Computed values

Within r²SCAN, La2Ni3Ge (space group P-6m2) is found to have a near-Fermi-level density of states (DOS, window half-width ≈ 0.2 eV) of 0.648 states/eV per atom, an intraband plasma frequency ω$_{p}$ (isotropic average) of 2.957 eV, an intraband plasma frequency ω$_{p}$ (E ∥ ab) of 3.260 eV, an intraband plasma frequency ω$_{p}$ (E ∥ c) of 2.229 eV, a direction-averaged ρλ of 19.66 10⁻¹⁶ Ω m² and a basal-plane resistivity scaling figure of merit (ρ$_{0λ}$) of 16.09 10⁻¹⁶ Ω m².
trigonal ZnAu$_{2}$LaSi$_{2}$ (space group P-3m1, no. 164) was studied in GGA-PBEsol, where its near-Fermi-level density of states (DOS, window half-width ≈ 0.2 eV) equals 0.396 states/eV per atom, its intraband plasma frequency ω$_{p}$ (isotropic average) equals 4.270 eV, its intraband plasma frequency ω$_{p}$ (E ∥ ab) equals 4.074 eV, its intraband plasma frequency ω$_{p}$ (E ∥ c) equals 4.638 eV, its direction-averaged ρλ equals 16.90 10⁻¹⁶ Ω m² and its basal-plane resistivity scaling figure of merit (ρ$_{0λ}$) equals 19.09 10⁻¹⁶ Ω m².
Within r²SCAN, tetragonal Al$_{5}$CuY (space group P4/mmm, no. 123) is found to have a near-Fermi-level density of states (DOS, window half-width ≈ 0.2 eV) of 0.279 states/eV per atom.
Within HSE03, cubic AlPdCuZr (space group F-43m, no. 216) is found to have a near-Fermi-level density of states (DOS, window half-width ≈ 0.2 eV) of 0.302 states/eV per atom and an average Fermi velocity of 5.290 10⁵ m/s.
CaPtGeH (space group P4/nmm) was studied in SCAN, where its near-Fermi-level density of states (DOS, window half-width ≈ 0.2 eV) equals 0.407 states/eV per atom.
Within GGA-PBEsol, tetragonal Zn$_{2}$TaSb (space group I-4m2, no. 119) is found to have a near-Fermi-level density of states (DOS, window half-width ≈ 0.2 eV) of 0.182 states/eV per atom, an average Fermi velocity of 3.727 10⁵ m/s, a shear modulus (VRH average) of 72.98 GPa, a polycrystalline Young's modulus (Hill) of 184.8 GPa, a C11 of 205.5 GPa and a C12 of 108.9 GPa.
Within r²SCAN-L, VMoSi2C4 (space group P3m1) is found to have a near-Fermi-level density of states (DOS, window half-width ≈ 0.2 eV) of 0.452 states/eV per atom.
Within HSE, rhombohedral Al$_{4}$CuIr$_{2}$ (space group R-3m, no. 166) ([1-100]–[11-20] shear strain: +2.25%) is found to have a near-Fermi-level density of states (DOS, window half-width ≈ 0.2 eV) of 0.178 states/eV per atom, a strain energy of 2.121 meV/atom and a shearing stress (τ) of 2.020 GPa.
Within r²SCAN, monoclinic PbGe (space group Cm, no. 8) (lattice parameters set to SnGe values) is found to have a near-Fermi-level density of states (DOS, window half-width ≈ 0.2 eV) of 0.282 states/eV per atom.
Within WC, monoclinic molybdenum diarsenide (MoAs$_{2}$) (space group C2/m, no. 12) ([001]–[010] shear strain: +6.75%) is found to have a near-Fermi-level density of states (DOS, window half-width ≈ 0.2 eV) of 0.341 states/eV per atom.
Within LDA, cubic Ni$_{3}$MnS$_{4}$ (space group P-43m, no. 215) (under biaxial strain of -1.5% in the (110) plane) is found to have a near-Fermi-level density of states (DOS, window half-width ≈ 0.2 eV) of 0.513 states/eV per atom.
orthorhombic Nb$_{5}$Ti (space group Cmmm, no. 65) (external pressure of 5 GPa) was studied in GGA-PBEsol, where its near-Fermi-level density of states (DOS, window half-width ≈ 0.2 eV) equals 1.509 states/eV per atom.